With ωB97M-V/SMD//B3LYP-D4, we obtain for the third transition state in the aqueous cleavage of the Ti-N bond of Ti(OH)3-NHTi(OH)3 (a cluster model of the oxidised surface of a nitride of Ti) by oxalic acid (3 further explicit waters, etchant at 1 mol/L, a path on which the metal first binds the new group; at this point: Ti-N breaks) a bond order (Wiberg) of the Ti–N linkage to the departing fragment of 0.06, an IAO charge on the central Ti atom of 1.50 e and a net atomic charge of the leaving N from IAO population analysis of -0.85 e.